DFT results

Ag2CoScF7 [Imma]
functional: r2SCAN+U
electron effective mass along a: 0.60 m_e
electron m* (∥ b): 0.62 m_e
effective mass of electrons along the crystallographic c axis: 0.62 m_e

monoclinic CuIn5S8 [C2]
functional: r2SCAN meta-GGA
hole effective mass along a: 0.68 m_e
hole effective mass along the b axis: 2.7 m_e
hole effective mass along c: 6.0 m_e

rhombohedral Mg2IrAl3 [R-3m]
functional: r2SCAN meta-GGA
CIELAB lightness: 83
CIELAB red-green coordinate a*: 0.00
b* value: 6
C*: 6

hexagonal Ti4AlC2As [P-6m2]
functional: r2SCAN meta-GGA
cell volume per atom: 13.6 A^3/atom

orthorhombic PrPS [Pnma]
functional: r2SCAN meta-GGA
average Pr Bader charge: 1.87 e
average P Bader charge: -0.57 e
average S Bader charge: -1.31 e

orthorhombic Sr2Ca5Sn3N2 [Cmmm]
functional: HSE06 hybrid DFT
calculated band gap with SOC: 0.00 eV

tetragonal Mg3CuAg2 [P4/mmm]
functional: r2SCAN meta-GGA
interband ε2 at 3 eV: 3.8
interband ε2 at 5 eV: 2.5

EuGe2 [Cmmm]
functional: r2SCAN meta-GGA
5d orbital population per Eu atom (occupied states): 1.7
centre of gravity of the occupied Eu 5d states with respect to the Fermi energy: -3.22 eV
4f orbital population per Eu atom (occupied states): 6.8
centre of gravity of the occupied Eu 4f states with respect to the Fermi energy: -0.49 eV
4s orbital population per Ge atom (occupied states): 1.3
centre of gravity of the occupied Ge 4s states with respect to the Fermi energy: -8.74 eV